We ran rev-vdW-DF2 on the reaction (CH3)2NNH2* → N(CH3)2* + NH2* on Rh(111) precovered with 9.9 CO per nm² (1.01 nm² cell) (remark: the surface itself rearranges; the layer rearranges into a higher form than its reference, and a lower one may exist; the saddle is mainly another motion than the bond's breaking) and found that its N-N distance in the transition state (breaking bond) is 2.67 Å, its magnitude of the transition state's imaginary frequency (rigid slab) is 147 cm-1, its net Bader charge on the adsorbate in the transition state is 0.12 e and its zero-point correction to the forward barrier is -0.18 eV. We ran rev-vdW-DF2 on dissociation of adsorbed N2H4 into 2 adsorbed NH2 on Mo(321) at a F precoverage of 10.8 nm⁻² (surface cell area 1.11 nm²) and found that its N-N distance in the transition state (breaking bond) is 1.93 Å, its magnitude of the transition state's imaginary frequency (rigid slab) is 505 cm-1, its net Bader charge on the adsorbate in the transition state is -0.15 e and its zero-point correction to the forward barrier is -0.13 eV.